Computed values

Ba₂AgPd₃Zn₄ (space group C222)
functional: GGA-PBEsol
formation energy: -0.4 eV/atom

Fe₂NiB₂ (space group Immm)
functional: RPA@PBEsol
remark: doubtful: it includes the strain energy of another functional's geometry
energy of mixing from Fe3B2 and Ni3B2 in the Immm structure: -43.62 meV/atom